Calculated properties

With PET-OMat-S (machine-learned potential), we obtain for the (11-20) ThCd<sub>2</sub> surface in P6/mmm (12.5 Å film) a γ<sub>surf</sub> of 0.86 J/m².
Calculations on ordered Sn<sub>0.4</sub>Si<sub>0.6</sub> in I-4m2 with r²SCAN yield a unit cell dimension a of 4.165 angstrom and a unit-cell edge length c of 29.58 angstrom.
With MS-PBEl, we obtain for a Pb-on-Ga substitution (Pb<sub>Ga</sub>) in LaGa<sub>2</sub> in Fd-3m (6.25% Pb) a DOS within ~0.4 eV of E<sub>F</sub> of 0.578 states/eV per atom.
Calculations on the (100) KBiO<sub>2</sub> surface in C2/c (12.8 Å film) with MACE-MPA-0 (machine-learned potential) yield a γ<sub>surf</sub> of 0.46 J/m².
With PBEsol+DMFT, we obtain for a Ti-on-Mn substitution (Ti<sub>Mn</sub>) in MnCu<sub>2</sub>In in Fm-3m (1 in 8) a largest screened d-shell local moment in the paramagnetic phase of 3.584 μ_B and a largest instantaneous d-electron local moment of 3.705 μ_B.
With PET-MAD-S 1.6 (machine-learned potential), we obtain for a Sb-on-As substitution (Sb<sub>As</sub>) (site 2 of 2) in In<sub>8</sub>N<sub>3</sub>As<sub>5</sub> in I-4m2 (1 in 10) a substitution energy of 0.96 eV.
With SCAN+rVV10, we obtain for a neutral missing Pd atom (v<sub>Pd</sub>) (site 6 of 7) in Pd<sub>11</sub>In<sub>5</sub> in P2/m (32-atom cell) a DOS within ~0.4 eV of E<sub>F</sub> of 0.341 states/eV per atom.
With r²SCAN, we obtain for Y substituting for Hf (site 2 of 3) in a sheet of Hf3TiS4Se4 (1 in 9) (remark: doubtful) an E<sub>vac</sub> − E<sub>F</sub> of 6.39 eV.
Calculations on the (100) Ti<sub>3</sub>GaC surface in P4/mbm (5.8 Å film) with GGA-PBEsol yield a γ<sub>surf</sub> of 2.50 J/m².
Calculations on S substituting for O (site 2 of 4) in Sc2ZnO4 in R3m (1 in 16) with r2SCAN+rVV10 yield a substitution energy of 3.58 eV.
With HSE06, we obtain for SnSi<sub>6</sub> in C2/m a calculated largest eigenvalue gap in the neighborhood of the Fermi level of 0.303 eV and a calculated energy separation between the highest filled and lowest empty states of 0.303 eV.
Calculations on Cd substituting for Ta in double perovskite Sr2AlTaO6 in Fm-3m (1 in 4) with HSE06 (remark: doubtful: it includes the strain energy of another functional's geometry) yield a substitution energy of 14.85 eV.
With HSE06, we obtain for the (11-20) surface of CdZn3S2Te2 in P3m1 (10.3 Å film) a calculated band gap of 2.32 eV.
With PET-MAD-S 1.6 (machine-learned potential), we obtain for Hf substituting for Ca (14-fold site) in SrCa8Mg4 in C2/m (1 in 16) a substitution energy of 2.06 eV.
With HSE06, we obtain for Ag substituting for Au (site 1 of 3) in Sr2MgAu4Ge3 in P-4m2 (1 in 16) a DOS within ~0.4 eV of E<sub>F</sub> of 0.327 states/eV per atom.
With HSE06, we obtain for the (010) ordered Ta<sub>0.5</sub>Nb<sub>0.5</sub>W<sub>3</sub> surface in Imm2 (11.2 Å film) a DOS within ~0.2 eV of E<sub>F</sub> of 0.447 states/eV per atom.